Simulation summary

Crystal & Case & Method & Remark & Mean static electronic polarizability [Å³] \\
\hline
gaseous FeCpH & name: (cyclopentadienyl)hydridoiron & ωB97M-V without VV10//ωB97X-D3(BJ) & not checked against measurements & 12.0 \\
gaseous TaOCl2 & name: dichlorooxotantalum & ωB97M-V without VV10//ωB97X-D3(BJ) & not checked against measurements & 10.4 \\
gaseous AlMe(NH2)2 & name: diamido(methyl)aluminium & ωB97M-V without VV10//ωB97X-D3(BJ) & not checked against measurements & 8.50 \\
gaseous IrCp(CO)(NMe3) & name: carbonyl(cyclopentadienyl)(trimethylamine)iridium & ωB97M-V without VV10//ωB97X-D3(BJ) & not checked against measurements & 22.3 \\
gaseous Sb(OH)3 & name: trihydroxoantimony & ωB97M-V without VV10//ωB97X-D3(BJ) & not checked against measurements & 7.71 \\
gaseous POF & name: fluorooxophosphorus & ωB97M-V without VV10//ωB97X-D3(BJ) & not checked against measurements & 3.88 \\
gaseous InH2(OMe) & name: dihydrido(methoxo)indium & ωB97M-V without VV10//ωB97X-D3(BJ) & not checked against measurements & 8.20 \\
gaseous SiMe3(NHMe) & name: trimethyl(methylamino)silane & ωB97M-V without VV10//ωB97X-D3(BJ) & not checked against measurements & 12.7 \\
gaseous dmap & name: 1-dimethylamino-2-propoxyl radical & ωB97M-V without VV10//ωB97X-D3(BJ) & not checked against measurements & 12.7 \\
gaseous SiH3(iPr-amd) & name: (N,N'-diisopropylacetamidinato)silane & ωB97M-V without VV10//ωB97X-D3(BJ) & not checked against measurements & 21.5 \\
gaseous GeCl(NH2)3 & name: triaminochlorogermane & ωB97M-V without VV10//ωB97X-D3(BJ) & not checked against measurements & 10.6 \\
gaseous CrS & name: chromium monosulfide & ωB97M-V without VV10//ωB97X-D3(BJ) & not checked against measurements; spin-contaminated & 11.0 \\